Calculated properties

r2SCAN+rVV10 run on monoclinic K3Nd2AcTe6 (space group C2/m, no. 12) finished: energy separation between the two highest valence bands = 0.00 eV
r2SCAN meta-GGA run on Y4Mg3Co2 (space group P2/m) finished: V/N = 24.3 Å³/atom
r2SCAN meta-GGA run on tetragonal VCr2B2 (space group P4/mbm, no. 127) (remark: metallic, and in good metals electrons carry most of the heat) finished: B/G = 1.41, longitudinal speed of sound = 9.53 km/s, v_t = 5.75 km/s, Debye-averaged speed of sound = 6.36 km/s, θ_D = 907 K, minimum lattice contribution to the thermal conductivity = 2.7 W/m-K
r2SCAN+SOC run on RbTaSi3O9 (space group P-6c2) finished: VB spin splitting = 0.00 meV, spin-orbit-induced spin splitting in the conduction band = 52 meV
r2SCAN meta-GGA run on monoclinic CuGa(SO4)2 (space group C2/m, no. 12) finished: m_h* along b = 6.8 mₑ, [101] hole mass = 22 mₑ, hole mass along an axis tilted 6° from [10−1] = 46 mₑ
r2SCAN+rVV10 run on FrAsSe3 (space group P21) finished: hole mass along an axis tilted 20° from [101] = 2.0 mₑ, m_h* along b = 2.1 mₑ, hole mass along an axis tilted 10° from [10−1] = 4.3 mₑ
r2SCAN meta-GGA run on tetragonal Sr2ZnRhO6 (space group I4/m, no. 87) finished: valence-band separation E_v1 − E_v2 within the VBM spin channel = 0.16 eV
r2SCAN meta-GGA run on tetragonal SrPt2GaGe (space group P4/nmm, no. 129) finished: density of states at the Fermi level with spin-orbit coupling = 0.44 per eV per atom
r2SCAN meta-GGA run on monoclinic BaBiO2(NO3) (space group Cm, no. 8) finished: m_e* (DOS) = 6.6 mₑ, effective density of states in the conduction band at 300 K = 4.2e+20 cm⁻³, energy separation between the two lowest conduction bands = 0.15 eV, hole effective mass = 2.6 mₑ, hole density-of-states effective mass = 2.5 mₑ, effective density of states in the valence band at 300 K = 1e+20 cm⁻³
r2SCAN meta-GGA run on monoclinic Ti3Ta2NbC6 (space group C2/m, no. 12) finished: interband imaginary permittivity ε″ at 3 eV = 14, interband imaginary permittivity ε″ at 5 eV = 11
r2SCAN+rVV10 run on monoclinic SnSe3 (space group P2_1/m, no. 11), tin-119 Mössbauer spectra finished: Sn isomer shift relative to CaSnO3 or SnO2 = 3.17 mm/s, quadrupole splitting ΔE_Q of Sn = 0.27 mm/s, EFG tensor eigenvalue V_zz for Sn = -2.89 ×10²¹ V/m², η_Q(Sn) = 0.89
r2SCAN meta-GGA run on tetragonal PdPt6Sb (space group P4/mmm, no. 123) finished: EFG tensor eigenvalue V_zz for Pd = -4.33 ×10²¹ V/m², η_Q(Pd) = 0.00, modulus of the palladium nuclear quadrupole coupling e²Qq/h = 69.0 MHz, highest zero-field quadrupole resonance frequency of the Pd nuclei = 20.7 MHz, EFG tensor eigenvalue V_zz for Sb = -2.71 ×10²¹ V/m², η_Q(Sb) = 0.00